DFT results

TaRuAu (110) (No. 107) (film 9.3 angstroms in thickness) was studied in N12, where its WF equals 4.58 eV.
A substitutional Nb impurity at the Ir site (NbIr) in CoSb2-type IrN2 (dopant: Nb, 4.17%) was studied in hybrid DFT (HSE06), where its unit-cell edge length a equals 4.813 Å, its lattice constant b equals 4.881 Å, its lattice parameter c equals 4.848 Å, its ⟨d⟩ from the doped site to its 6 NNs equals 2.117 Å and its relative change in mean atomic volume equals 0.609 %.
Mo2S3 (P21/m) was studied in DFT (r2SCAN), where its average bond length from Mo to its 8 closest atoms equals 2.561 Å.
ScIn3AlN5 (No. 44) was studied in MACE-MPA-0 (machine-learned potential), where its volume per atom equals 14.5 Å^3/atom.
Within DFT (PBEsol), rock salt InAs is found to have an electronic density of states near the Fermi level (within about 0.4 eV) of 0.496 states/eV per atom.
Within WC, SnGe4 (No. 8) is found to have an electronic density of states near the Fermi level (within about 0.4 eV) of 0.053 states/eV per atom.
Within PET-OMat-S (machine-learned potential), Ti4HfGe3 (No. 140) is found to have an arithmetic mean of the Voigt and Reuss shear moduli of 58.45 GPa, a Young's modulus (Voigt–Reuss–Hill average) of 152.1 GPa, an elastic stiffness constant C11 of 267.1 GPa, an elastic stiffness constant C12 of 80.58 GPa, an elastic stiffness constant C13 of 61.62 GPa and an elastic stiffness constant C33 of 212.6 GPa.
Within r²SCAN+D3(BJ)-ATM, CaNbBi2O8 (No. 65) is found to have a volume per atom of 13.8 Å^3/atom.
Within optB88-vdW, Hf2ZrIn3 (010) (No. 65) (film 13.1 angstroms in thickness) (remark: doubtful: it includes the strain energy of another functional's geometry) is found to have a surface energy per unit area of 1.40 J m⁻².
Within DFT-LDA, Pt (I4/mmm) is found to have an electronic density of states near the Fermi level (within about 0.2 eV) of 1.129 states/eV per atom and a Fermi velocity averaged over the Fermi surface of 6.550 10⁵ m/s.
Within DFT (r2SCAN), BaIrRhB2 (100) (No. 119) (film 7.8 angstroms in thickness) is found to have a mean nearest-neighbour distance of 2.240 Å, a film thickness (nucleus to nucleus) of 6.510 Å and a minimum atomic pair distance r_min of 1.992 Å.
Within DFT (r2SCAN), Pb3P2Se6 (No. 147) is found to have a reciprocal of the direction-averaged inverse hole effective mass of 0.322 m_e, an arithmetic mean of the Voigt and Reuss shear moduli of 12.30 GPa, a Young's modulus (Voigt–Reuss–Hill average) of 33.24 GPa, an elastic stiffness constant C11 of 52.56 GPa, an elastic stiffness constant C12 of 32.58 GPa and an elastic stiffness constant C13 of 26.61 GPa.
Within HSEsol, the (110) surface of Tl2GeF6 (Fm-3m) (6.0 Å film) is found to have a calculated Eg of 6.12 eV.
Cu2GeSe3 (110) (No. 36) (film 11.7 angstroms in thickness) was studied in HISS, where its valence band maximum below the vacuum level equals 5.93 eV.
A neutral N monovacancy (VN) (next to 1 Ga and 3 In) in InGaAlN3 (No. 186) (48-atom cell, μi = μi(pure element)) was studied in PET-OMat-S (machine-learned potential), where its formation energy E_f equals 0.71 eV.
Within DFT (r2SCAN), a neutral Si self-interstitial (Si_i) in Zn2SnSiAs4 (No. 121) (32 atoms per supercell) (remark: doubtful: the cell, or its vacuum, may be too small for this result) is found to have a largest atomic shift in the host crystal of 1.417 Å.
Within DFT (r2SCAN), a neutral Al monovacancy (VAl) in NiCu2Al (No. 8) (36 atoms per supercell) is found to have a mean radial shift ⟨Δr⟩ of the defect's first neighbours (negative if inward) of -0.032 Å and a largest atomic shift in the host crystal of 0.061 Å.
Within DFT (PBEsol), La18Ir3Co2Ni (No. 2) is found to have a volume per atom of 32.5 Å^3/atom.
CsRbIrClBr5 (No. 44) was studied in AM05, where its electronic density of states near the Fermi level (within about 0.4 eV) equals 0.676 states/eV per atom.
Mg2LaCd3 (Amm2) was studied in PET-OMat-S (machine-learned potential), where its bulk modulus K equals 40 GPa.
Within SCAN+rVV10, TiSbSe (No. 71) is found to have a calculated Eg of 0.00 eV.
Within hybrid DFT (HSE06), a substitutional Y impurity at the La site (YLa) (site 1 of 4) in H-type La2Si2O7 (No. 2) (on 1 of 8 sublattice sites) is found to have a ΔE_sub of 0.38 eV.
Ti7BiGa4N4 (No. 164) (distant pair) was studied in r²SCAN+SOC, where its electronic density of states near the Fermi level (within about 0.4 eV) equals 0.441 states/eV per atom and its defect–defect interaction energy (negative if attractive) equals 0.093 eV.
A neutral N monovacancy (VN) (site 2 of 6) in InGa2Al5N8 (No. 25) (32 atoms per supercell) was studied in DFT (PBEsol), where its calculated energy separation between the highest filled and lowest empty states equals 0.000 eV.